First-principles data

HSE06 gives P substituting for Se (6-fold site) in Ge2Se3 (R-3m) (1 in 21) a mean density of states in a window of roughly ±0.4 eV centred on E_F of 0.316 states/eV per atom.

r2SCAN predicts that ScHf₅Si₄ (P4/m, tetragonal) has a mean density of states in a window of roughly ±0.4 eV centred on E_F of 0.668 states/eV per atom.

r2SCAN gives neutral Mg on the Y site (site 1 of 2) in MgY₈S₄ (C2/m, monoclinic) (vs. pure elements, 26 atoms/cell) a formation energy of 1.5 eV.

vdW-DF2 predicts that Pd substituting for Ti (6-fold site) in TiO (P-62m) (1 in 18) (remark: doubtful: it includes the strain energy of another functional's geometry) has a substitutional energy of 4.7 eV.

PET-OMat-S (machine-learned potential) predicts that a neutral Cl vacancy in a sheet of AgBrCl (36-atom cell, from the pure elements) has a formation energy of 0.8 eV.

HSE06 predicts that neutral Sn on the Ag site (site 1 of 2) in Ag₂CuSnS₄ (I4̄, tetragonal) (vs. pure elements, 32 atoms/cell) (remark: doubtful: it includes the strain energy of another functional's geometry) has a formation energy of -2.0 eV.

r2SCAN gives Sc₃AlN₄ (P4̄3m, cubic) a bulk modulus K of 160 GPa.

r2SCAN gives W replacing Pt (11-fold site) in Pt₂Ge (P31m, trigonal) (1 out of 18) (remark: doubtful: it includes the strain energy of another functional's geometry) a substitutional energy of 2.1 eV.

DD-RSH-CAM gives MgCN₂ (P6₃/mmc, hexagonal) a calculated max. energy gap near E_F of 6.665 eV and a calculated electronic gap between occupied and empty levels of 6.665 eV.

r2SCAN50 gives LiLa₂MoO₆ (P2₁/c, monoclinic) a calculated electronic gap between occupied and empty levels of 5.208 eV and a highest spin moment of any atom of 0.608 μB.

MACE-MPA-0 (machine-learned potential) predicts that Hf₅Te₄ (I4/m, tetragonal) has a volume of 25 Å³/atom.

BLYP gives Fe₂Au₄Pd₃ (C2/m, monoclinic) (remark: doubtful: it includes the strain energy of another functional's geometry) a formation energy from the elements of 0.0 eV per atom.